1. monoclinic CaCoTeO<sub>5</sub> (C2/c), (010) face, 9.2 Å film: DFT-PBEsol work function φ 4.9 eV
2. tetragonal Zr<sub>2</sub>CrZn (P4/mmm), (110) face, 11.5 Å film: DFT-HSE06 work function φ 4.1 eV
3. tetragonal Ca<sub>2</sub>BiAs (P4/mmm), (110) face, 7.5 Å film: DFT-r2SCAN work function φ 3.9 eV
4. tetragonal Sc<sub>2</sub>Au<sub>3</sub>Ag (P4mm), (110) face, 9.9 Å film: r2SCAN+SOC work function φ 4.2 eV
5. Ca3Pd2 (P4/mbm), (101) surface, 14.5 Å film: DFT-HSE06 work function φ 2.9 eV
6. tetragonal MgY<sub>2</sub>Ga<sub>2</sub> (P4/mbm), (100) face, 3.7 Å film: vdW-DF3-opt2 work function φ 3.4 eV
7. rocksalt gallium telluride, (001) face, 17.4 Å film: DFT (LDA) work function φ 4.8 eV
8. rhombohedral Co<sub>3</sub>Cu (R-3m), (11-20) face, 7.4 Å film: r2SCAN+rVV10 work function φ 4.6 eV